First-principles data

compound, space group, case, theory, result
ZrWO5, I4mm, -, WC, energy of formation -2.6 eV per atom
Al₂GaInAsSb₃, "Pm, no. 6", +2% uniaxial strain parallel to [010], DFT (PBEsol), "energy relative to the unstrained cell 2.513 meV/atom; uniaxial stress, positive in tension 1.408 GPa"